* rock-salt YbS (Fm-3m): OFR2 bulk modulus 72 GPa; vs observed: bulk modulus = 72 GPa
* WZnO4 (P2/c): RPBE (remark: it relaxed far from the starting structure) longitudinal sound velocity 2.92 km/s, speed of sound (shear) 1.71 km/s, θD 134 K
* CsSbSe2 (P21/c): HSE06, corrected for spin-orbit coupling calculated direct gap Eg^dir 2.13 eV
* skutterudite CoAs3: revPBE+D3 bulk modulus 130 GPa; vs observed: bulk modulus = 101 GPa (skutterudite)